Simulation summary

With r²SCAN+rVV10 with HSE06 band edges, we obtain for a NaBr(110)/ilmenite-type CaSnO3(01-12) stack a valence band offset (NaBr relative to CaSnO3) of 0.493 eV and a conduction band offset (NaBr relative to CaSnO3) of 1.03 eV.
With HSE06, we obtain for pyrochlore yttrium digermanate in Fd-3m a calculated E_gap of 5.19 eV.
With r²SCAN+rVV10, we obtain for Mo3B2(110) grown on MgO2H2(0001) a shortest interatomic distance across the interface of 2.20 Å and an interfacial dipole energy of 3.52 eV.
Calculations on hexagonal BN(0001) grown on Ba2ZrS4(101) with r²SCAN+rVV10 yield a work of interfacial separation of 0.321 J m-2, a shortest interatomic distance across the interface of 3.07 Å and an interfacial dipole energy of -0.240 eV.
With r²SCAN+rVV10, we obtain for AlN(10-10) grown on Cu2HgSiS4(110) a work of interfacial separation of 0.901 J m-2, a shortest interatomic distance across the interface of 1.98 Å and an interfacial dipole energy of -0.766 eV.
Calculations on β-Al0.25In0.5Ga1.25O3/β-AlIn0.5Ga0.5O3 on β-Al0.5In0.5GaO3(010) with a dielectric-dependent hybrid + SOC yield a conduction band offset (β-AlIn0.5Ga0.5O3 relative to β-Al0.25In0.5Ga1.25O3) of 0.354 eV, a calculated energy gap of β-Al0.25In0.5Ga1.25O3 of 4.56 eV and a calculated energy gap of β-AlIn0.5Ga0.5O3 of 5.07 eV.
Calculations on a CoO(100)/NiO(100) stack with r²SCAN+rVV10 with HSE06 band edges yield a valence band offset (CoO relative to NiO) of 0.582 eV and a conduction band offset (CoO relative to NiO) of -0.432 eV.
With an optimally tuned hybrid with spin-orbit coupling, we obtain for orthorhombic ordered Mg0.5Zn0.5InNS in Pca21 a calculated E_gap of 2.19 eV.
Calculations on cubic V2MnFe in Fm-3m with r2SCAN yield a cell volume per atom of 13.2 Å³/atom.
Calculations on the Ge0.90625Si0.09375–Si0.59375Ge0.28125Sn0.125 heterointerface on Si0.75Ge0.25(001) with HSE06 + SOC yield a conduction band offset (Si0.59375Ge0.28125Sn0.125 relative to Ge0.90625Si0.09375) of -0.270 eV, a valence band offset (Ge0.90625Si0.09375 relative to Si0.59375Ge0.28125Sn0.125) of 0.231 eV, a calculated energy gap of Ge0.90625Si0.09375 of 0.634 eV and a calculated energy gap of Si0.59375Ge0.28125Sn0.125 of 0.594 eV.
Calculations on InVO4(011) grown on hexagonal GaN(11-20) with r²SCAN+rVV10 yield a work of interfacial separation of 1.21 J m-2, a shortest interatomic distance across the interface of 1.91 Å and an interfacial dipole energy of 0.547 eV.
Calculations on hexagonal V2WC3 in P63/mmc (partner: Ru(0001)) with r²SCAN+rVV10 yield a work of adhesion to Ru(0001) (r2SCAN+rVV10) of 4.24 J m-2.